DFT results

| formula | space group | case | expt. | method | remark | result |
|---|---|---|---|---|---|---|
| Pb2SeTe | R-3m | (11-20) surface, 4.5 Å film | - | RPBE | doubtful: it includes the strain energy of another functional's geometry | surface energy 0.14 J/m² |
| monoclinic hafnium oxide(010) slab | P2_1/c | film 10.3 angstroms in thickness | HfO2 (phase not stated): electron affinity 2.7 eV | HSE06@PBE | - | electron affinity 1.55 eV |